Crystal & Space group & Case & Functional & Remark & Result & experimental value \\
\hline
Zr5Cu4 & I4/mmm & - & r²SCAN & - & calculated density 7.27 g/cm³; energy above the convex hull of competing phases 39 meV atom⁻¹; cohesive energy per atom 5.01 eV/atom; D(E$_F$) 0.59 per eV per atom & - \\
cubic scandium oxide & - & start: r²SCAN & GW (G₀W₀@r2SCAN) & - & calculated band gap E$_g$ 6.54 eV & band gap = 6.0 eV (cubic) \\
AlS & P2/m & - & r²SCAN & - & K$_0$ 30 GPa & - \\
CsCuO & No. 63 & temperature: 300 & r2SCAN+U & - & lattice thermal conductivity along the c axis at 300 K (BTE, r2SCAN+U) 2.27 W/m-K & - \\
TiTaN$_2$ & No. 194 & - & PBEsol & - & calculated density 10.79 g/cm³; energy above the convex hull of competing phases 49 meV atom⁻¹; D(E$_F$) 0.61 per eV per atom & - \\
WB$_2$S$_4$ & No. 194 & - & HSE06 & - & calculated band gap E$_g$ 2.16 eV & - \\
ScHfTe$_3$ & No. 156 & - & r²SCAN & - & formation energy -1.06 eV/atom & - \\
aluminum fluoride & No. 227 & - & r²SCAN & - & clamped-ion permittivity ε$_∞$ computed with the r2SCAN functional 1.69 & - \\
HoRuB$_2$ & No. 62 & - & isotropic Eliashberg theory in PBEsol & - & superconducting transition temperature from isotropic Eliashberg theory 16.6 K & - \\
Zr$_8$S & No. 193 & - & r2SCAN, from the optical spectrum & - & Drude plasma frequency 1.74 eV & - \\
BaO$_3$ & No. 41 & (120) face & r²SCAN & may be polar & surface energy σ 0.66 J/m2 & - \\
NbW$_3$ & No. 225 & - & r²SCAN & - & current spin polarisation (positive for majority spin) 0.00 %; ħω_p (minimum over directions) 6.99 eV; ω$_p$ (maximum over directions) 6.99 eV; electron mean free path–resistivity product λρ_0 9.5 10⁻¹⁶ Ω m²; (ρλ)_min (best transport axis) 9.5 10⁻¹⁶ Ω m²; (ρλ)_max (worst axis) 9.5 10⁻¹⁶ Ω m² & - \\
MnFeNi$_4$ & No. 12 & - & r²SCAN & - & V/N 11.2 A^3/atom & - \\
RaPbF6 & Cmme & - & DD-r2SCANH with spin-orbit coupling & - & difference between the lowest direct and fundamental band gaps (E$_{dir}$ − E$_g$) in DD-r2SCANH 0.13 eV & - \\
Ti$_3$W & No. 225 & (111) face & r²SCAN & - & work function Φ 3.65 eV & - \\
MnFeNi$_2$B$_4$ & No. 25 & pair: Fe Ni & PET-OMATPES scaled to r2SCAN, in a cluster expansion on structures that the potential relaxed and DFT didn't & - & critical temperature for disordering from a machine-learned interatomic potential's cluster expansion, scaled to density functional theory 1010 K; antisite fraction at 1000 K (MLIP cluster expansion scaled to DFT) 26.5 %; DFT-scaled ordering energy (ML potential cluster expansion) 21 meV atom⁻¹ & - \\